{"formula": "O adatom on fcc Ir(110), one per surface cell", "case": "125 Å² surface supercell", "xc": "DFT-r2SCAN", "mean Ir-O nearest-neighbour distance for bonds between added atoms and the substrate [Å]": 1.90}